Computed values

crystal & space group & method & remark & ΔE_f [eV/atom] \\
\hline
PdPtTi6 & Pm-3 & r2SCAN & - & -0.52 \\
AuTi2C & R-3m & r2SCAN+SOC & - & -0.78 \\
MoSi & P213 & PET-MAD-S 1.6 (machine-learned potential) & - & -0.37 \\
MnSeF & P3m1 & r2SCAN & doubtful: it includes the strain energy of another functional's geometry & -1.57 \\